DFT results

1. rhombohedral ordered InP0.5As0.5 [R-3m]: PET-OMat-S (machine-learned potential) formation energy -0.12 eV/atom